| formula | symmetry | system | method | remark | result |
|---|---|---|---|---|---|
| Hf5N4 | I4/m | (100) surface, 7.1 Å film | r2SCAN | - | E_surf 2.26 J/m2 |
| Zn2AgAu2Ca | P-3m1 | lithium atom occupying a zinc lattice site, 1 in 12 | r2SCAN | - | density of electronic states g(E) within roughly 0.4 eV on either side of the Fermi level 0.353 states/eV per atom |
| Ti3CN2(110) surface | Cmcm | 8.0 Å film | LDA | doubtful: it includes the strain energy of another functional's geometry | E_surf 2.58 J/m2 |
| WMoSe2Te2 | P-3m1 | As substituting for Te (site 2 of 2), 1 in 16 | HSE06+D3(BJ) | doubtful: it includes the strain energy of another functional's geometry | substitution energy 0.79 eV |